Computed values

| compound | functional | remark | log10(k_des/s⁻¹) at 200 °C | log10(k_des/s⁻¹) at 300 °C | log10(k_des/s⁻¹) at 400 °C |
|---|---|---|---|---|---|
| HI adsorbed on Mo(111) | detailed balance with unit sticking on rev-vdW-DF2 | this method missed its lab check on binding energies | 6.8 | 8.2 | 9.1 |